First-principles data

RPBE on rescaled r²SCAN geometries run on one additional He atom incorporated in an amorphous Ti35Si22N43 matrix, averaged over supercells, no ZPE correction (remark: not checked against measurements; the glass itself settled at a site, which makes this unsure; a most stable site has a host atom moved to another place, and a lower one may have been missed; a lowest site has an imaginary mode, so a lower one may exist; for H in metallic glasses such barriers are mostly above the measured ones; a learned potential made the glass) finished: Ea,diff = 2.25 eV
RPBE on rescaled r²SCAN geometries run on one additional Ar atom incorporated in an amorphous TiSi matrix, saddle point that sets the percolation threshold energy in one cell, nearby Ti at 2.28, 2.30 and 2.79 Å, not ZPE-corrected (remark: not checked against measurements; a site's energy may be too low, if the glass itself settled; a most stable site has a host atom moved to another place, and a lower one may have been missed; for H in metallic glasses such barriers are mostly above the measured ones; a learned potential made the glass) finished: Ea,diff = 2.93 eV
PBEsol on rescaled r²SCAN geometries run on one additional B atom incorporated in an amorphous Ta2N matrix, averaged over supercells, no ZPE correction (remark: not checked against measurements; a most stable site has a host atom moved to another place, and a lower one may have been missed; an unconverged hop may be higher; a site's energy may be too low, if the glass itself settled; for H in metallic glasses such barriers are mostly above the measured ones; a learned potential made the glass) finished: Ea,diff = 3.11 eV
RPBE on rescaled r²SCAN geometries run on one additional Cl atom incorporated in an amorphous Ru37Ta37N26 matrix, in one cell, at the highest saddle of the easiest endless path, with nearby atoms Ru 2.23, Ru 2.26, Ta 2.37, Ta 2.40, Ru 2.48, Ta 2.90 Å away, without zero-point energy (remark: not checked against measurements; a most stable site has a host atom moved to another place, and a lower one may have been missed; an unconverged hop may be higher; for H in metallic glasses such barriers are mostly above the measured ones; a learned potential made the glass) finished: Ea,diff = 3.19 eV
PBEsol on rescaled r²SCAN geometries run on one additional O atom incorporated in an amorphous Ni50Zr50 matrix, in one cell, at the highest saddle of the easiest endless path, with nearby atoms Ni 1.99, Zr 2.08, Zr 2.21, Zr 2.46, Zr 2.50 Å away, without zero-point energy (remark: not checked against measurements; a site's energy may be too low, if the glass itself settled; a most stable site has a host atom moved to another place, and a lower one may have been missed; for H in metallic glasses such barriers are mostly above the measured ones; a learned potential made the glass) finished: Ea,diff = 1.63 eV
RPBE on rescaled r²SCAN geometries run on an extra B atom in amorphous Ta4N5, mean over cells, without zero-point energy (remark: not checked against measurements; a most stable site has a host atom moved to another place, and a lower one may have been missed; the chain of hops may not join up in DFT; for H in metallic glasses such barriers are mostly above the measured ones; a learned potential made the glass) finished: Ea,diff = 2.78 eV
RPBE on rescaled r²SCAN geometries run on one additional C atom incorporated in an amorphous Ta36Si14N50 matrix, single cell, highest saddle of the easiest percolating path, neighbours N 1.37, Ta 2.05, Ta 2.15, Ta 2.43 Å, no ZPE (remark: not checked against measurements; a most stable site has a host atom moved to another place, and a lower one may have been missed; for H in metallic glasses such barriers are mostly above the measured ones; a learned potential made the glass) finished: Ea,diff = 3.30 eV